Simulation summary

ZnSe, substitutional Nb on the Zn site (Nb(Zn)), at the chemical-potential limit giving the lowest formation energy, Δμ(Nb) = -0.35 eV, Δμ(Zn) = -0.17 eV (elemental references) | r2SCAN with HSE06 band edges (remark: an unsure finite-size correction; not checked against measurements) | formation energy with Fermi level at valence band top (charge +3) -0.17 eV
La2O3 glass, reaction La-O + H2 → La-H + H-O of one molecule with one La-O bond, min. found across such bonds | r2SCAN+rVV10 (remark: this method missed its lab check on reaction energies; a learned potential made the glass; the search is unsure in glasses with a metal; the attacked bond doesn't fully break) | reaction energy (from the free gas and the empty glass, negative if favourable) -0.83 eV
gas-phase [Cu(iPr-amd)] + NH2 ⟶ [Cu(CH3CH(CH3)NC(CH2)NCH(CH3)CH3)] + NH3, iPr-amd: N,N'-diisopropylacetamidinate | transition-state theory with Eckart tunneling on r2SCAN-D4//ωB97X-D3(BJ) (remark: not checked against measurements; overstated, as the saddle lies below the reactants; the pair may be trapped as a complex) | log10 of the rate constant in cm³ molecule⁻¹ s⁻¹ (100 °C, high-pressure limit) -9.3 | log10 of the rate constant in cm³ molecule⁻¹ s⁻¹ (200 °C, high-pressure limit) -9.6 | log10 of the rate constant in cm³ molecule⁻¹ s⁻¹ (300 °C, high-pressure limit) -10.3 | log10 of the rate constant in cm³ molecule⁻¹ s⁻¹ (400 °C, high-pressure limit) -10.9
atomic La incorporated interstitially in silicon-rich a-SiN:H ([H] = 13 at.%), q = +1 e, averaged over the simulation cells | PBEsol on r2SCAN geometries (remark: not checked against measurements; the glass is a bond-switching model) | barrier to migrate 10 Å from its lowest site 2.66 eV
amorphous Al2O3 on amorphous In3GaZn2O8, In atom (bonded to 6 O at 1.99 to 2.46 Å; 3.6 Å from the defect's centre; 6.6 Å into the amorphous In3GaZn2O8 from the other interface) at an O vacancy (charge +2; 6.8 Å into the amorphous In3GaZn2O8 from the interface) in a stack | PBEsol ΔSCF on HSE06 geometries (remark: atoms' shifts narrowly missed their lab check; one small model of the interface; includes a wider rearrangement of the stack; an unsure alignment) | core-level In 3d binding-energy shift (relative to the same atom without the defect) 0.13 eV | initial-state part of the In 3d shift (relative to the same atom without the defect) 0.14 eV | final-state (screening) part of the In 3d shift (relative to the same atom without the defect) -0.01 eV
Mg-substituted InAlP2 (P-4m2, 12.5% of the Al sublattice, dopant concentration 1.4×10²¹ cm⁻³), chemically ordered alloy, periodic neutral impurities, r2SCAN lattice of the undoped host, spin-orbit coupling neglected | LAK on r2SCAN geometries (remark: the same calculation in HSE06 missed its lab check) | theoretical change in the band gap on doping (between the host-like band edges) 0.016 eV
ZrN (Fm-3m, No. 225), shear plane (110), shear direction [001], remaining stresses zero | DFT-PBEsol (remark: past the first instability in r2SCAN) | true shear stress (at 35% shear strain) 46.9 GPa | true shear stress (at 38.5% shear strain) 49.4 GPa | true shear stress (at 40.9% shear strain) 50.2 GPa | true shear stress (at 42% shear strain) 49.9 GPa | true shear stress (at 42.9% shear strain) 49.7 GPa | true shear stress (at 43.8% shear strain) 47.4 GPa
amorphous indium zinc oxide with an atomic In:Zn ratio of 1:5, O atom (of a hydroxyl; neighbours Zn at 1.98 Å (which has 4 O), Zn at 2.01 Å (4 O), Zn at 2.07 Å (4 O); H at 0.982 Å; 0.98 Å from the defect) at two interstitial H from a split H2 (charge 0; as one H on metal and a hydroxyl; the metals nearest to either H are Zn at 1.7 Å, Zn at 1.7 Å, Zn at 2.3 Å, Zn at 2.4 Å and Zn at 2.6 Å) | LAK ΔSCF on r2SCAN geometries (remark: a learned potential made the glass) | core-level O 1s binding-energy shift (relative to its element's mean in the defect-free film) 2.03 eV
H at the Σ3 (112)[1-10] symmetric tilt grain boundary in fcc Ir, interstitial, 2.76 solute atoms per nm² | PBEsol+SOC + Landauer transport (remark: the same calculation in r2SCAN missed its lab check on pure metals' clean boundaries; may not be converged; the boundary changed form in its last relaxation) | specific resistance added to the clean boundary's -0.026 fΩ m² | specific resistance 0.575 fΩ m² | mean electron reflection probability 52.2 % | Landauer conductance per area 0.9078 ×10¹⁵ S/m²
amorphous indium zinc oxide with an atomic In:Zn ratio of 1:1, O atom (bonded to 4 In; 3.51 Å from the defect) at an O vacancy with one H 4.1 Å away (charge -1; as H on metal; the missing O was bonded to 2 In and 2 Zn; the metals nearest to the vacant site are Zn at 1.6 Å, In at 1.8 Å, In at 2.5 Å, In at 3.1 Å and Zn at 3.3 Å) | DFT-r2SCAN (remark: not checked against measurements; a learned potential made the glass; metals trap two of the electrons, and in HSE06 such forms are almost never as stable as charge +1; without the cell's charged background, about 0.2 eV higher per unit of positive charge; with the core hole its sign may differ) | initial-state O 1s binding-energy shift (relative to its element's mean in the defect-free film) -0.24 eV | initial-state O 1s binding-energy shift (relative to the same atom without the defect) -0.06 eV
beta-Ga2O3 (C2/m, No. 12), defect pair of substitutional Si on the Ga site and substitutional Ca on the Ga site (Si(Ga)–Ca(Ga)), charge 0, at a 6-fold site of Ga and a 4-fold site of Ga, C1 symmetry, atom: the defect's Si, with 4 O as neighbours | DFT-r2SCAN | single-atom (Einstein) wavenumber (stiffest axis, with all other atoms held) 693 cm-1 | single-atom (Einstein) wavenumber (middle axis, with all other atoms held) 642 cm-1 | single-atom (Einstein) wavenumber (softest axis, with all other atoms held) 593 cm-1
zinc-blende GeSi (F-43m), O on Ge's site, ordered model, charge -1, 1 unpaired electron, O relaxed off the site, like an interstitial beside a vacancy, no free-carrier scattering, 1e20 defects/cm³ | r2SCAN + T-matrix and Boltzmann transport (remark: this method missed its lab check on dopants that give free carriers; leaves out scattering by the defect's spin or reorientation; the real, disordered material conducts heat much less well) | lattice thermal conductivity at 300 K (free paths limited by boundaries to 20 nm) 6.60 W/(m K) | lattice thermal conductivity at 300 K (free paths limited by boundaries to 100 nm) 11.6 W/(m K) | lattice thermal conductivity at 300 K (free paths limited by boundaries to 1000 nm) 18.4 W/(m K)
reaction Rh(EtCp)(chd)* → Rh(EtCp)* + chd* on Rh(111) precovered with 7.6 O per nm², 1.57 nm² cell, chd: 1,3-cyclohexadiene | r2SCAN+rVV10//rev-vdW-DF2 (remark: the same calculation in rev-vdW-DF2 missed its lab check on clean surfaces' barriers; the energy of spin polarization is rev-vdW-DF2's; the layer rearranges into a lower form than its reference; includes a transfer of charge that depends on the cell, and is probably overstated; the layer has a lower arrangement that the search missed; counts from the reactant's rearranged layer; the top may be too high, as its layer is in a higher form than the reactant's; the search may have missed a lower arrangement of the layer; DFT didn't follow the whole path; the slab's lower magnetic state isn't used) | activation barrier from the adsorbed reactant 0.74 eV
gas-phase dissociative electron attachment e⁻ + Mg(OiPr)2 → Mg(OiPr) + OiPr⁻ | B2GP-PLYP-D3(BJ)//ωB97X-D3(BJ) (remark: not checked against measurements) | thermochemical threshold energy at 0 K 2.33 eV
Al7BN8 (Cm, No. 8), substitutional Ir on the Al site (Ir(Al)), ordered compound, not a random alloy, Wyckoff site 4b, 4 × N at d_avg = 1.90 Å | DD-RSH-CAM (remark: spin-orbit coupling matters here, and is left out; less sure for a partly filled d or f shell) | transition level above valence band (+3/+2) 0.71 eV | transition level below conduction band (+3/+2) 5.18 eV | transition level above valence band (+2/+1) 2.18 eV | transition level below conduction band (+2/+1) 3.72 eV | transition level above valence band (+1/0) 2.59 eV | transition level below conduction band (+1/0) 3.30 eV
monoclinic HfO2 (P21/c, No. 14), defect pair of substitutional Sr on the Hf site and substitutional Nb on the Hf site (Sr(Hf)–Nb(Hf)), charge 0, spin 1/2, about C1 symmetry, nucleus: Hf with 7 O at 2.02 to 2.46 Å, 2.03 Å from the atom with the most spin | DD-PBE0 on HSE06 geometries (remark: this charge is never the stable one; the isotropic part lacks core polarization) | isotropic ¹⁷⁷Hf hyperfine coupling a -23.0 MHz | axial ¹⁷⁷Hf hyperfine coupling b (A∥ = a + 2b) -0.89 MHz
hydroxylated α-Al2O3(0001), with 15.3 bridging OH per nm², band of the antisymmetric C-H stretch of CH3 bonded to C (2 modes per cell) at the reacting site after the step O-H* + Ru(EtCp)2 → O-Ru(EtCp)* + EtCpH, 1.4 nm² cell | DFT-PBEsol (remark: such values missed their lab check in r2SCAN+rVV10; the product may have lower forms) | harmonic wavenumber (intensity-weighted mean) 3019 cm-1
pristine Cu2O (111) facet, surface Cu atom (bonded to O, and to O of the adsorbate; 0.6 Å below the adsorbate-free surface's top heavy atom) beside reacted CF3COOH (split into C2F3O2 (on Cu) and H (on O)), surface coverage 0.81 nm⁻² | PBEsol ΔSCF on r2SCAN+rVV10 geometries (remark: its lab check passed, but had no case like this; another termination may be more stable; the surface is metastable, as it has a lower form; includes a rearrangement of the slab; its calibration, in a metal, may not carry over; other products may be lower; less sure for a transition metal in a compound) | core-level Cu 2p3/2 binding energy (from the vacuum level of the adsorbate-free surface, calibrated to one measured line) 937.60 eV
hydroxylated (101) face of α-cristobalite SiO2 with 4.9 OH nm⁻² present as single silanols, band of the Si-O stretch of O bonded to Hf and Si (mixed with the bend of OH bonded to Hf and Si; one mode per cell) at the reacting site after the step O-HfCl3* + Me2NNH2 → O-HfCl2(NHNMe2)* + HCl (earlier: HfCl4 binds at O-H and loses Cl as HCl), 1.6 nm² per periodic cell | r2SCAN+rVV10 (remark: not checked against measurements; the product may have lower forms) | infrared intensity (per cell, field normal to the surface) 470 km/mol
a-InGaZnO4 (cooling rate 3 K/ps), In atom (neighbours O at 2.06, 2.14, 2.17, 2.25, 2.27 and 2.37 Å; nearest metal Zn at 2.96 Å; 5.86 Å from the defect) at an O vacancy holding one H (charge 0; as H on metal; the missing O was bonded to 3 Ga; nearest metals Ga at 1.7 Å, Ga at 1.9 Å, Ga at 2.2 Å, Ga at 3.0 Å and Zn at 3.4 Å) | HSE06 on r2SCAN geometries (remark: not checked against measurements; a learned potential made the glass; this method's Ga and In couplings were 30 to 70% too small in two measured radicals; the isotropic part lacks core polarization; this form is never the stable one in HSE06) | isotropic ¹¹⁵In hyperfine coupling 37.8 MHz | principal ¹¹⁵In hyperfine value (smallest in size) 34.6 MHz | principal ¹¹⁵In hyperfine value (middle in size) 35.0 MHz | principal ¹¹⁵In hyperfine value (largest in size) 43.8 MHz
surface reaction Al(CH3)F_ads → AlF_ads + CH3_ads on NiAl(100), Al termination | optB88-vdW//rev-vdW-DF2 (remark: this method puts whole depositions too far uphill) | reaction energy (each species adsorbed separately) -0.34 eV
GaMe3 adsorbed on GaN(0001), with three F for every four top Ga atoms, coverage 0.95 per nm², reacted: split into GaC2H6 (on F and Ga) and CH3 (on Ga), 1 Ga-C bond opened | HSE06-D3//r2SCAN+rVV10 (remark: not checked against measurements; the slab has an unscreened polarization field; other products may be lower) | reactive adsorption energy from the gas (negative if exothermic) -3.56 eV
Lu7Pd2Te2 (Imm2, No. 44), r2SCAN-optimized geometry with lattice parameters a < c < b | r2SCAN+SOC | mean Fermi velocity 2.69 ×10⁵ m/s
SiO2 on the (110) surface of Si0.75Ge0.25 constrained in plane to the silicon lattice, added B atom (bonded to 2 O at 1.36 Å and 1 Si at 2.07 Å; 1.1 Å into the amorphous SiO2 from the interface) at a Si dangling bond (backed by two O and one Si) with B in place of the Si (charge 0; 1.1 Å into the amorphous SiO2 from the interface) in a stack | DFT-HSE06 (remark: one small model of the interface) | intrinsic-atomic-orbital (IAO) charge of B (ground state) 0.42 e